Relaxed structures from a DFT study of one Cl2 molecule in amorphous SiO2 of ordinary density, built by bond switching

They can include metastable forms, forms that only their symmetry keeps from distorting, and reference structures, such as a clean host or a free molecule. Many lattices were held, and may come from another functional. Learned potentials proposed many of the starting structures, and made any amorphous part.

A cell of the film with one added Cl2 (2 Cl, 72 O and 36 Si atoms), relaxed in r2SCAN+rVV10:
110
Lattice="11.7756 0.2864 0.1297 0.2856 11.2206 -0.2458 0.1298 -0.2514 12.2346" pbc="T T T"
O 3.26 4.195 0.003
Si 11.589 8.241 0.128
O 9.639 4.535 0.339
O 10.308 9.206 0.343
O 1.139 2.71 0.411
O 6.586 5.233 0.595
O 0.365 0.262 0.687
O 5.499 10.921 0.804
O 3.554 1.743 0.968
Si 2.616 3.061 0.965
Si 8.888 9.706 0.951
O 0.857 7.989 1.236
O 8.642 2.32 1.256
O 9.122 11.084 1.742
Si 4.662 0.98 1.877
O 8.309 8.657 2.026
O 5.891 1.973 2.217
Si 6.33 5.247 2.187
O 2.726 6.317 2.18
Si 0.09 0.301 2.305
Si 9.093 1.369 2.462
O 2.524 3.673 2.462
O 4.819 4.874 2.525
Si 1.39 7.151 2.495
O 6.692 6.723 2.71
O 11.595 10.393 2.745
O 10.664 1.635 2.764
O 0.241 6.053 2.853
O 7.194 4.137 2.978
Si 3.292 5.014 2.957
O 9.309 6.406 2.998
O 1.411 0.725 3.119
Si 8.067 7.469 3.076
O 4.003 0.522 3.281
Si 6.763 2.643 3.405
O 8.132 1.804 3.684
O 1.725 8.113 3.746
Si 10.683 6.708 3.798
O 10.658 8.315 4.023
Si 2.643 0.511 4.15
Si 10.945 9.887 4.143
O 3.156 5.156 4.547
O 9.559 10.623 4.51
O 7.927 7.998 4.584
O 2.858 10.299 4.653
O 5.899 2.611 4.777
Si 1.772 9.162 4.976
O 10.769 5.971 5.217
O 2.615 1.659 5.29
O 12.076 10.134 5.276
O 6.862 0.3 5.71
Si 8.617 10.9 5.803
Si 6.159 1.717 6.107
Si 3.168 5.197 6.153
Si 7.96 8.002 6.195
O 2.123 8.4 6.344
O 8.33 9.522 6.604
Si 3.239 2.106 6.719
O 1.756 5.769 6.684
O 4.25 6.275 6.683
Si 10.544 6.435 6.75
O 6.545 7.466 6.717
O 4.736 1.481 6.847
O 3.379 3.719 6.761
O 9.169 0.757 6.936
O 9.049 7.016 6.857
O 7.218 2.508 7.047
Si 1.41 7.255 7.237
O 11.571 7.608 7.219
O 10.753 5.128 7.633
Si 5.547 6.571 7.595
O 2.287 1.608 7.95
Si 8.462 1.866 7.877
O 6.059 5.064 7.979
O 9.385 3.06 8.405
O 1.962 7.451 8.725
Si 10.568 4.075 8.818
O 5.292 7.453 8.935
O 11.896 3.178 8.966
O 7.85 1.034 9.13
Cl 11.193 10.48 9.164
Si 1.511 2.198 9.253
Cl 9.774 9.13 9.448
Si 5.918 4.421 9.461
O 6.026 2.824 9.688
O 2.453 3.329 9.885
O 4.498 4.923 10.059
O 10.253 4.951 10.143
Si 7.113 1.798 10.347
O 7.117 5.121 10.267
Si 2.142 7.363 10.319
O 1.202 1.061 10.405
Si 5.129 8.038 10.436
O 5.692 9.549 10.601
Si 3.107 4.503 10.752
O 2.154 5.805 10.784
O 3.545 8.034 10.778
O 0.863 8.113 10.966
O 8.238 2.676 11.094
O 6.425 0.711 11.301
O 6.004 7.165 11.502
Si 9.975 5.569 11.618
Si 7.098 5.983 11.618
O 10.733 1.99 11.703
O 8.635 6.505 11.731
Si 6.498 10.452 11.679
Si 0.485 1.267 11.866
O 7.911 9.732 12.033
O 11.192 6.473 12.136
Si 9.396 2.76 12.202

A cell of the film with one added Cl2 (2 Cl, 72 O and 36 Si atoms), relaxed in r2SCAN+rVV10:
110
Lattice="11.7756 0.2864 0.1297 0.2856 11.2206 -0.2458 0.1298 -0.2514 12.2346" pbc="T T T"
O 3.301 4.169 0.012
Si 11.583 8.216 0.141
O 9.637 4.501 0.334
O 10.289 9.173 0.312
O 1.149 2.724 0.401
O 6.576 5.266 0.59
O 0.42 0.266 0.66
O 5.519 10.905 0.798
Si 8.876 9.683 0.935
O 3.549 1.715 0.987
Si 2.63 3.046 0.967
O 8.6 2.252 1.188
O 0.821 7.972 1.273
O 9.136 11.04 1.757
Si 4.666 0.947 1.883
O 8.262 8.636 2
O 5.879 1.953 2.237
Si 6.33 5.252 2.183
O 2.704 6.303 2.166
Si 0.125 0.338 2.273
Si 9.095 1.348 2.413
O 2.537 3.668 2.461
O 4.821 4.876 2.531
Si 1.368 7.122 2.52
O 10.669 1.658 2.649
O 11.627 10.452 2.746
O 6.677 6.715 2.753
O 7.207 4.125 2.932
O 0.233 6.014 2.91
Si 3.294 5.017 2.952
O 9.296 6.387 2.972
O 1.438 0.755 3.107
Si 8.062 7.461 3.078
O 4.015 0.441 3.272
Si 6.783 2.639 3.39
O 8.156 1.801 3.646
Si 10.649 6.748 3.783
O 1.711 8.062 3.783
O 10.631 8.366 3.824
Si 2.658 0.476 4.144
Si 10.928 9.91 4.101
Cl 0.29 3.342 4.513
O 3.134 5.176 4.538
O 9.547 10.627 4.52
O 7.989 7.971 4.604
O 2.802 10.271 4.646
O 5.948 2.644 4.78
Si 1.73 9.13 4.995
O 2.715 1.607 5.293
O 10.678 6.183 5.27
O 12.02 10.067 5.284
O 6.885 0.34 5.729
Cl 11.115 2.256 5.71
Si 8.616 10.896 5.821
Si 6.208 1.771 6.122
Si 3.116 5.208 6.146
Si 7.926 8.001 6.217
O 2.067 8.405 6.386
O 8.287 9.527 6.617
Si 3.275 2.113 6.723
O 3.334 3.73 6.742
O 1.697 5.782 6.664
O 4.191 6.282 6.701
O 6.482 7.465 6.657
Si 10.479 6.494 6.835
O 4.799 1.564 6.891
O 9.194 0.712 6.989
O 7.304 2.546 7.036
O 8.981 7.059 6.995
Si 1.378 7.248 7.285
O 11.531 7.613 7.378
O 10.681 5.112 7.605
Si 5.508 6.583 7.58
O 2.322 1.603 7.945
Si 8.492 1.854 7.904
O 6.036 5.082 7.97
O 9.447 2.996 8.477
O 0.189 2.96 8.821
Si 10.594 4.076 8.819
O 1.994 7.407 8.752
O 5.285 7.476 8.918
O 7.812 1.025 9.121
Si 1.55 2.211 9.241
Si 5.92 4.443 9.456
O 6.015 2.843 9.676
O 2.517 3.32 9.882
O 4.518 4.958 10.083
O 10.283 4.953 10.145
Si 7.091 1.809 10.336
O 7.132 5.132 10.254
Si 2.155 7.341 10.348
O 1.215 1.081 10.388
Si 5.135 8.049 10.425
O 5.687 9.567 10.583
Si 3.137 4.496 10.77
O 2.166 5.785 10.829
O 3.557 8.022 10.798
O 0.865 8.091 10.982
O 8.238 2.682 11.058
O 6.405 0.731 11.301
O 6.036 7.191 11.479
Si 9.987 5.545 11.627
Si 7.113 5.996 11.605
O 10.74 1.97 11.686
O 8.656 6.49 11.738
Si 6.503 10.46 11.662
Si 0.505 1.277 11.847
O 7.928 9.751 11.997
Si 9.391 2.732 12.172
O 11.205 6.441 12.161

A cell of the film with one added Cl2 (2 Cl, 72 O and 36 Si atoms), relaxed in r2SCAN+rVV10:
110
Lattice="11.7756 0.2864 0.1297 0.2856 11.2206 -0.2458 0.1298 -0.2514 12.2346" pbc="T T T"
O 3.187 4.274 -0.005
Si 11.579 8.236 0.079
O 9.669 4.504 0.348
O 10.291 9.203 0.254
O 1.098 2.736 0.421
O 6.535 5.138 0.569
O 0.375 0.263 0.703
O 5.432 10.957 0.789
O 3.534 1.812 0.913
Si 8.898 9.68 0.941
Si 2.577 3.12 0.951
O 0.854 7.983 1.181
O 8.607 2.315 1.251
O 9.133 11.074 1.695
Si 4.614 1.044 1.846
O 8.429 8.635 2.069
O 5.874 1.996 2.178
Si 6.355 5.201 2.173
O 2.771 6.374 2.203
Si 0.062 0.313 2.31
Si 9.067 1.353 2.443
O 2.525 3.724 2.45
Si 1.425 7.21 2.468
O 4.841 4.912 2.58
O 6.841 6.66 2.607
Cl 4.897 8.933 2.655
O 11.571 10.397 2.736
O 10.63 1.642 2.752
O 0.322 6.088 2.882
O 7.203 4.099 2.991
Si 3.302 5.052 2.975
O 9.415 6.361 3.023
O 1.355 0.782 3.14
Si 8.168 7.414 3.077
O 3.941 0.662 3.263
Si 6.744 2.609 3.399
O 8.093 1.742 3.669
O 1.712 8.246 3.668
Si 10.766 6.709 3.838
O 10.686 8.314 4.066
Si 10.939 9.894 4.145
Si 2.6 0.611 4.156
Cl 4.742 7.951 4.372
O 9.537 10.608 4.498
O 3.127 5.13 4.569
O 7.966 7.899 4.598
O 2.831 10.412 4.682
O 5.877 2.559 4.765
Si 1.771 9.235 4.947
O 2.579 1.762 5.292
O 10.871 5.979 5.258
O 12.065 10.185 5.271
O 6.841 0.253 5.736
Si 8.611 10.873 5.806
Si 6.133 1.677 6.104
Si 3.185 5.206 6.17
Si 8.008 7.955 6.209
O 2.116 8.421 6.285
O 8.37 9.483 6.602
Si 3.222 2.133 6.735
O 1.793 5.804 6.724
O 4.295 6.291 6.652
O 4.703 1.462 6.837
O 3.402 3.744 6.816
Si 10.605 6.428 6.788
O 6.604 7.438 6.779
O 9.158 0.741 6.934
O 9.1 6.981 6.882
O 7.19 2.479 7.037
Si 1.44 7.304 7.233
O 11.596 7.624 7.283
Si 5.569 6.554 7.618
O 10.823 5.115 7.661
Si 8.447 1.859 7.861
O 2.266 1.612 7.951
O 6.046 5.033 7.981
O 9.361 3.075 8.36
O 2.039 7.567 8.692
Si 10.554 4.057 8.825
O 11.854 3.127 9.011
O 5.278 7.424 8.958
O 7.859 1.032 9.128
Si 1.489 2.172 9.267
Si 5.903 4.396 9.465
O 6.016 2.8 9.7
O 2.426 3.316 9.885
O 4.48 4.902 10.047
O 10.205 4.93 10.143
Si 7.118 1.784 10.349
O 7.099 5.112 10.261
Si 2.142 7.393 10.284
O 1.211 1.044 10.432
Si 5.121 8.009 10.462
O 5.676 9.526 10.62
Si 3.069 4.517 10.717
O 2.114 5.816 10.676
O 3.54 8.015 10.819
O 0.836 8.121 10.907
O 8.243 2.674 11.086
O 6.45 0.684 11.305
O 5.989 7.132 11.53
Si 9.96 5.544 11.626
Si 7.072 5.936 11.636
O 10.716 1.942 11.711
Si 6.475 10.438 11.692
O 8.608 6.452 11.784
Si 0.482 1.264 11.88
O 11.181 6.467 12.103
O 7.858 9.68 12.079
Si 9.393 2.739 12.203

A cell of the film with one added Cl2 (2 Cl, 72 O and 36 Si atoms), relaxed in r2SCAN+rVV10:
110
Lattice="11.7756 0.2864 0.1297 0.2856 11.2206 -0.2458 0.1298 -0.2514 12.2346" pbc="T T T"
O 3.264 4.197 0.031
Si 11.594 8.253 0.097
O 9.681 4.519 0.3
O 10.312 9.224 0.278
O 1.14 2.708 0.41
O 6.626 5.153 0.583
O 0.379 0.258 0.689
O 5.514 10.923 0.828
Si 8.907 9.716 0.932
O 3.546 1.743 0.998
Si 2.611 3.064 0.985
O 0.857 8.025 1.21
O 8.64 2.35 1.269
O 9.14 11.1 1.716
Si 4.663 0.979 1.895
O 8.355 8.67 2.028
O 5.882 1.983 2.24
Si 6.344 5.236 2.169
O 2.724 6.352 2.155
Si 0.089 0.31 2.304
Si 9.095 1.382 2.458
O 2.517 3.703 2.473
O 4.819 4.898 2.48
Si 1.387 7.185 2.473
O 6.714 6.729 2.64
O 11.573 10.409 2.746
O 10.667 1.651 2.756
O 0.241 6.085 2.825
Si 3.3 5.052 2.931
O 7.187 4.147 3.01
O 9.315 6.399 3.004
O 1.409 0.736 3.12
Si 8.078 7.47 3.058
O 4.004 0.498 3.29
Si 6.766 2.645 3.424
O 8.131 1.797 3.685
O 1.705 8.143 3.732
Si 10.692 6.724 3.79
O 10.635 8.33 4.011
Si 10.91 9.903 4.138
Si 2.641 0.52 4.152
O 3.203 5.229 4.52
O 9.516 10.622 4.514
O 7.898 7.98 4.573
O 2.819 10.32 4.669
O 5.912 2.621 4.799
Si 1.732 9.181 4.975
O 10.815 6.002 5.212
O 2.646 1.687 5.268
O 12.035 10.151 5.274
O 6.839 0.312 5.766
Si 8.594 10.888 5.827
Si 6.163 1.754 6.146
Si 3.161 5.253 6.124
Si 7.952 7.973 6.185
O 2.057 8.415 6.345
O 1.723 5.796 6.61
O 8.305 9.496 6.608
Si 3.226 2.172 6.701
O 3.36 3.779 6.726
O 4.221 6.32 6.72
Si 10.546 6.419 6.75
O 6.55 7.415 6.721
O 9.049 6.994 6.835
O 4.736 1.593 6.891
O 9.17 0.72 6.968
O 7.259 2.524 7.062
Si 1.388 7.251 7.241
O 11.542 7.586 7.302
Cl 4.826 9.859 7.258
O 10.727 5.075 7.585
Si 5.54 6.553 7.62
O 2.212 1.706 7.887
Si 8.477 1.846 7.901
O 6.022 5.028 7.976
O 9.424 3.009 8.452
Cl 3.475 10.308 8.629
O 2.001 7.388 8.711
Si 10.56 4.09 8.829
O 5.339 7.388 8.995
O 7.833 1.016 9.138
O 11.914 3.262 9.064
Si 1.515 2.218 9.261
Si 5.915 4.411 9.472
O 6.017 2.815 9.705
O 2.533 3.271 9.907
O 4.514 4.927 10.101
O 10.213 5.02 10.107
O 7.129 5.118 10.254
Si 2.146 7.31 10.309
O 1.203 1.057 10.395
Si 7.097 1.78 10.356
Si 5.135 7.978 10.488
O 5.688 9.492 10.661
Si 3.121 4.48 10.771
O 2.121 5.748 10.77
O 3.549 7.94 10.821
O 0.864 8.094 10.919
O 8.234 2.65 11.099
O 6.399 0.69 11.299
Si 9.979 5.579 11.612
Si 7.109 5.944 11.631
O 6.002 7.115 11.567
O 10.728 1.951 11.705
Si 6.495 10.435 11.695
O 8.632 6.493 11.767
Si 0.493 1.261 11.862
O 7.924 9.737 12.022
O 11.195 6.483 12.133
Si 9.401 2.748 12.194

A cell of the film with one added Cl2 (2 Cl, 72 O and 36 Si atoms), relaxed in r2SCAN+rVV10:
110
Lattice="11.7756 0.2864 0.1297 0.2856 11.2206 -0.2458 0.1298 -0.2514 12.2346" pbc="T T T"
O 3.249 4.212 0.02
Si 11.611 8.229 0.116
O 9.69 4.511 0.335
O 10.33 9.199 0.306
O 1.166 2.678 0.429
O 6.651 5.126 0.591
O 0.386 0.23 0.672
O 5.575 10.956 0.911
O 3.604 1.767 0.996
Si 2.635 3.065 0.986
Si 8.929 9.708 0.952
O 0.887 7.985 1.219
O 8.662 2.332 1.275
O 9.168 11.095 1.724
Si 4.711 1.033 1.931
O 8.373 8.681 2.059
O 5.934 2.037 2.248
Si 6.375 5.237 2.174
O 2.757 6.334 2.199
Si 0.118 0.29 2.287
Si 9.131 1.375 2.466
O 2.55 3.693 2.481
O 4.858 4.88 2.503
Si 1.415 7.163 2.495
O 6.73 6.741 2.621
O 11.615 10.387 2.731
O 10.705 1.636 2.753
O 0.267 6.07 2.864
O 7.257 4.183 3.019
Si 3.34 5.03 2.963
O 9.341 6.405 2.993
O 1.447 0.724 3.08
Si 8.094 7.463 3.065
O 4.042 0.599 3.338
Si 6.831 2.684 3.431
O 8.185 1.821 3.696
O 1.732 8.135 3.745
Si 10.704 6.72 3.806
O 10.663 8.327 4.032
Si 10.947 9.901 4.127
Si 2.649 0.548 4.15
O 9.565 10.647 4.481
O 3.256 5.183 4.557
O 7.91 7.935 4.59
O 2.859 10.327 4.636
O 5.976 2.677 4.801
Si 1.766 9.199 4.961
O 10.786 5.993 5.23
O 2.558 1.699 5.282
O 12.072 10.17 5.26
O 6.882 0.326 5.676
Si 8.625 10.903 5.781
Si 6.177 1.74 6.107
Si 3.181 5.236 6.16
Si 7.963 7.98 6.2
O 2.091 8.46 6.352
O 1.746 5.828 6.601
O 8.373 9.505 6.56
Si 3.207 2.144 6.7
O 4.717 1.561 6.771
O 3.319 3.757 6.782
O 4.24 6.299 6.768
Si 10.549 6.432 6.767
O 6.551 7.465 6.757
O 9.049 7 6.878
O 9.176 0.73 6.953
O 7.225 2.477 7.1
Si 1.401 7.281 7.228
O 11.557 7.614 7.267
O 10.766 5.108 7.627
Cl 4.209 9.865 7.555
Si 5.569 6.563 7.652
O 2.282 1.604 7.932
Si 8.483 1.838 7.905
O 6.065 5.034 7.985
Cl 5.959 10.571 8.163
O 9.417 3.029 8.424
O 1.997 7.446 8.701
Si 10.588 4.066 8.825
O 11.927 3.192 8.994
O 5.384 7.394 9.036
O 7.891 1.002 9.171
Si 1.528 2.168 9.256
Si 5.935 4.389 9.469
O 6.044 2.791 9.706
O 2.51 3.256 9.902
O 4.517 4.891 10.075
O 10.264 4.954 10.139
O 7.14 5.093 10.265
Si 2.142 7.311 10.296
O 1.211 1.033 10.404
Si 7.123 1.766 10.378
Si 5.138 7.959 10.536
Si 3.117 4.467 10.747
O 2.122 5.74 10.715
O 3.544 7.929 10.813
O 5.632 9.473 10.806
O 0.862 8.078 10.929
O 8.251 2.649 11.115
O 6.429 0.667 11.317
Si 10 5.553 11.624
Si 7.127 5.918 11.638
O 6.003 7.073 11.595
O 10.751 1.958 11.71
O 8.652 6.471 11.755
Si 6.508 10.431 11.76
Si 0.51 1.246 11.866
O 7.941 9.719 12.043
O 11.213 6.46 12.147
Si 9.421 2.743 12.208

A cell of the film with one added Cl2 (2 Cl, 72 O and 36 Si atoms), relaxed in r2SCAN+rVV10:
110
Lattice="11.7756 0.2864 0.1297 0.2856 11.2206 -0.2458 0.1298 -0.2514 12.2346" pbc="T T T"
O 3.177 4.263 0.017
Si 11.546 8.246 0.084
O 9.685 4.526 0.321
O 10.262 9.214 0.287
O 1.112 2.702 0.413
O 6.558 5.073 0.53
O 0.362 0.249 0.678
O 5.52 11.008 0.921
O 3.558 1.819 1
Si 2.574 3.106 0.977
Si 8.875 9.732 0.966
O 0.846 7.991 1.166
O 8.656 2.4 1.33
O 9.126 11.145 1.682
Si 4.663 1.083 1.935
Si 6.326 5.227 2.121
O 8.373 8.737 2.127
O 2.745 6.374 2.184
Si 0.091 0.289 2.292
O 5.892 2.082 2.252
Si 9.104 1.399 2.492
O 2.485 3.734 2.469
O 4.815 4.904 2.508
O 6.739 6.745 2.45
Si 1.404 7.213 2.457
O 11.591 10.368 2.695
O 10.681 1.629 2.786
O 0.276 6.121 2.879
O 9.373 6.418 2.89
O 7.204 4.212 3.022
Si 3.293 5.058 2.955
Si 8.086 7.423 3
O 1.415 0.708 3.104
O 4.008 0.641 3.343
Si 6.787 2.711 3.445
O 8.141 1.845 3.712
O 1.734 8.229 3.663
Si 10.686 6.74 3.781
O 10.616 8.342 4.065
Si 10.942 9.912 4.111
Si 2.627 0.565 4.167
O 9.589 10.734 4.416
O 3.193 5.184 4.551
O 7.84 7.709 4.556
O 2.872 10.358 4.686
O 5.926 2.681 4.817
Si 1.772 9.216 4.942
O 10.722 5.978 5.19
O 12.074 10.187 5.238
O 2.542 1.724 5.291
O 6.855 0.322 5.636
Si 8.612 10.913 5.703
Si 6.147 1.718 6.104
Si 7.941 7.909 6.145
Si 3.167 5.216 6.157
O 2.1 8.4 6.281
O 8.39 9.448 6.326
O 1.734 5.776 6.647
Si 3.207 2.126 6.714
O 4.219 6.308 6.722
Si 10.534 6.431 6.733
O 4.699 1.464 6.8
O 3.375 3.737 6.777
O 6.532 7.468 6.776
O 9.031 6.98 6.887
O 9.124 0.699 6.951
O 7.188 2.454 7.104
Si 1.39 7.267 7.19
O 11.549 7.623 7.191
O 10.802 5.131 7.614
Si 5.515 6.581 7.647
O 2.262 1.594 7.935
Si 8.475 1.847 7.892
O 6.004 5.05 7.982
Cl 6.202 10.304 8.146
O 9.425 3.059 8.329
O 1.955 7.488 8.67
Si 10.576 4.086 8.799
O 11.911 3.212 9.01
O 5.239 7.435 9.007
Cl 7.71 9.393 9.06
O 7.958 1.088 9.218
Si 1.502 2.164 9.259
Si 5.889 4.388 9.459
O 6.007 2.79 9.702
O 2.51 3.228 9.903
O 4.479 4.898 10.079
O 10.198 4.965 10.108
O 7.106 5.101 10.229
Si 2.063 7.307 10.262
O 1.164 1.032 10.403
Si 7.101 1.784 10.391
Si 5.041 7.964 10.538
O 2.04 5.722 10.636
Si 3.067 4.477 10.727
O 3.452 7.898 10.836
O 0.779 8.081 10.88
O 5.471 9.49 10.873
O 8.178 2.685 11.18
O 6.399 0.645 11.283
Si 9.947 5.561 11.599
Si 7.063 5.904 11.614
O 5.948 7.069 11.553
O 10.695 1.947 11.715
O 8.586 6.458 11.761
Si 6.429 10.434 11.769
Si 0.463 1.256 11.864
O 11.152 6.479 12.114
O 7.838 9.688 12.097
Si 9.387 2.761 12.229

A cell of the film with one added Cl2 (2 Cl, 72 O and 36 Si atoms), relaxed in r2SCAN+rVV10:
110
Lattice="11.4902 0.0023 0.0494 0.0017 11.7105 0.0344 0.0495 0.0341 11.5699" pbc="T T T"
O 4.944 4.167 0.238
O 2.56 5.828 0.199
Si 6.045 7.626 0.23
O 0.753 7.686 0.245
Si 1.237 2.073 0.35
Si 4.309 2.673 0.394
O 2.722 2.676 0.645
O 1.252 0.515 0.821
Si 8.123 4.205 1.146
O 5.075 6.685 1.112
O 0.179 3.002 1.164
Si 1.55 6.613 1.2
O 7.072 8.391 1.18
Si 6.783 1.527 1.46
Si 5.321 5.145 1.487
O 5.217 2.009 1.601
O 7.908 2.675 1.582
O 9.602 4.693 1.551
O 6.91 5.035 1.849
O 0.577 5.523 1.903
Si 11.072 4.252 2.074
O 9.276 9.208 2.092
O 2.413 7.452 2.308
Si 1.226 11.514 2.301
O 2.154 10.174 2.447
Si 7.801 8.699 2.559
O 11.181 11.042 2.616
O 7.129 0.539 2.663
O 4.341 4.702 2.666
O 0.192 8.46 2.823
Si 10.556 9.591 2.985
Si 1.77 8.716 3.094
O 1.711 0.952 3.286
O 7.068 9.823 3.441
O 7.851 7.403 3.52
O 10.871 3.816 3.629
Si 7.161 11.325 4.01
O 3.397 2.792 4.218
Si 4.183 4.197 4.178
O 10.1 9.6 4.521
Si 2.448 1.551 4.585
O 8.349 3.768 4.563
O 2.008 8.757 4.686
O 5.67 4.024 4.781
Si 9.924 3.616 4.933
O 3.299 5.341 4.884
O 5.854 11.587 4.911
O 8.505 11.577 4.9
O 9.81 6.873 5.092
Si 8.207 7.149 5.073
O 3.298 0.367 5.257
Si 7.102 4.312 5.46
Si 9.819 10.821 5.522
O 1.306 2.045 5.617
O 10.134 2.185 5.618
O 7.34 5.904 5.634
O 0.878 6.247 5.663
O 4.194 9.617 5.683
O 11.187 11.656 5.73
Si 4.551 11.203 5.767
O 7.828 8.397 6.029
O 10.371 4.613 6.132
Si 2.403 5.895 6.096
Si 10.816 6.16 6.14
Si 2.832 8.823 6.082
Si 11.413 1.45 6.251
O 3.081 7.295 6.582
O 7.117 3.564 6.895
O 9.562 10.159 6.963
O 2.382 4.726 7.208
Si 8.267 9.274 7.32
O 2.052 9.604 7.283
O 4.808 11.498 7.339
O 10.578 6.819 7.594
O 7.143 10.367 7.636
O 4.623 3.369 7.69
O 11.451 1.553 7.872
Si 6.165 3.38 8.187
Si 3.127 3.69 8.205
O 2.411 2.258 8.299
Si 5.707 10.562 8.304
O 5.113 9.059 8.48
O 8.603 8.331 8.574
Si 9.531 7.029 8.811
Si 1.182 1.401 8.899
O 8.58 5.745 8.944
Si 1.753 9.951 8.852
O 6.623 2.028 8.971
O 1.547 11.538 9.025
O 6.264 4.652 9.175
O 0.502 9.091 9.435
O 3.084 4.449 9.639
O 1.389 6.563 9.556
Cl 9.599 0.08 9.746
O 3.949 6.961 9.685
O 5.791 11.322 9.715
Si 4.28 8.545 9.767
O 2.969 9.478 9.823
Si 7.418 5.394 10.009
Si 6.034 1.118 10.184
Si 2.775 5.943 10.155
O 10.364 7.2 10.179
Si 0.407 7.68 10.241
O 0.865 2.049 10.353
O 4.635 1.836 10.622
O 6.88 6.749 10.71
O 8.022 4.389 11.115
O 5.177 8.773 11.086
Cl 9.429 10.581 11.347
O 6.959 0.992 11.51

A cell of the film with one added Cl2 (2 Cl, 72 O and 36 Si atoms), relaxed in r2SCAN+rVV10:
110
Lattice="11.4902 0.0023 0.0494 0.0017 11.7105 0.0344 0.0495 0.0341 11.5699" pbc="T T T"
O 4.951 4.162 0.244
O 2.56 5.825 0.201
Si 6.052 7.626 0.228
O 0.744 7.67 0.256
Si 1.26 2.074 0.356
Si 4.288 2.683 0.427
O 2.71 2.72 0.713
O 1.289 0.511 0.81
Si 8.124 4.2 1.145
O 5.076 6.685 1.104
O 0.164 2.977 1.151
Si 1.544 6.597 1.209
O 7.064 8.4 1.181
Si 6.747 1.519 1.463
O 7.872 2.668 1.548
Si 5.327 5.149 1.488
O 5.191 2.018 1.632
O 9.6 4.667 1.574
O 6.918 5.044 1.839
O 0.579 5.495 1.906
Si 11.074 4.222 2.081
O 9.268 9.243 2.061
O 2.395 7.439 2.322
Si 1.237 11.512 2.291
Si 7.811 8.718 2.548
O 2.154 10.166 2.45
O 11.184 11.054 2.581
O 7.12 0.549 2.671
O 4.355 4.711 2.675
O 0.174 8.472 2.817
Si 10.542 9.612 2.959
Si 1.751 8.712 3.097
O 1.716 0.952 3.276
O 7.072 9.831 3.442
O 7.862 7.424 3.516
O 10.88 3.78 3.636
Si 7.155 11.331 4.013
O 3.417 2.781 4.212
Si 4.198 4.189 4.183
O 10.085 9.63 4.498
Si 2.45 1.552 4.576
O 8.358 3.756 4.572
O 1.983 8.755 4.691
O 5.686 4.02 4.785
Si 9.933 3.607 4.946
O 3.306 5.321 4.897
O 5.841 11.583 4.906
O 8.493 11.599 4.908
O 9.813 6.901 5.097
Si 8.209 7.165 5.07
O 3.284 0.36 5.255
Si 7.115 4.311 5.468
Si 9.814 10.841 5.514
O 1.307 2.058 5.598
O 7.355 5.905 5.627
O 0.88 6.253 5.638
O 10.139 2.194 5.668
O 4.178 9.609 5.672
O 11.191 11.663 5.711
Si 4.538 11.193 5.757
O 7.821 8.407 6.037
O 10.372 4.63 6.123
Si 2.397 5.89 6.091
Si 10.822 6.174 6.129
Si 2.819 8.814 6.079
Si 11.432 1.446 6.26
O 3.079 7.288 6.575
O 7.126 3.566 6.909
O 9.557 10.181 6.958
O 2.344 4.734 7.215
Si 8.269 9.288 7.323
O 2.04 9.584 7.29
O 4.798 11.481 7.328
O 10.6 6.825 7.591
O 4.624 3.446 7.657
O 7.147 10.373 7.676
O 11.515 1.515 7.876
Si 6.151 3.386 8.187
Si 3.123 3.704 8.191
O 2.468 2.242 8.261
Si 5.688 10.55 8.302
O 5.106 9.038 8.46
O 8.628 8.345 8.573
Si 9.546 7.034 8.801
Si 1.253 1.386 8.891
O 8.585 5.756 8.927
Si 1.763 9.934 8.861
O 6.52 2.009 8.972
O 1.614 11.524 9.04
O 6.283 4.641 9.194
O 0.493 9.108 9.463
O 3.066 4.436 9.639
O 1.405 6.58 9.557
O 3.973 6.927 9.682
O 5.713 11.306 9.717
Si 4.29 8.514 9.754
O 2.966 9.423 9.824
Si 7.436 5.403 10.004
Si 5.948 1.099 10.196
Cl 9.425 1.927 10.242
Si 2.779 5.934 10.158
O 10.371 7.197 10.176
O 0.973 2.053 10.342
Si 0.413 7.68 10.25
Cl 9.801 11.688 10.252
O 4.563 1.827 10.658
O 6.896 6.751 10.712
O 8.066 4.409 11.109
O 5.188 8.763 11.068
O 6.869 0.943 11.526
